Rb2Zn10P3I13 (Cm)
functional: HSE
computed bandgap energy: 3.20 eV

Na4AgAuBi2 (#187)
functional: HSE
computed bandgap energy: 0.00 eV

FrH (francium hydride) (#225)
functional: HSE
computed bandgap energy: 2.75 eV

KPb(CO3)F (#187)
functional: DD-r²SCANH with spin-orbit coupling
computed bandgap energy: 5.49 eV

CsZnInF6 (#74)
functional: r²SCAN
computed bandgap energy: 3.81 eV

NaAgI2 (#31)
functional: DD-RSH-CAM with spin-orbit coupling
computed bandgap energy: 4.60 eV

PbC4O4 (lead squarate) (#12)
functional: HSE
computed bandgap energy: 2.89 eV

Ga2S3 (gallium(III) sulfide) (#160)
functional: r²SCAN+rVV10
computed bandgap energy: 2.00 eV
observed: Ga2S3 (Cc): band gap 2.8 eV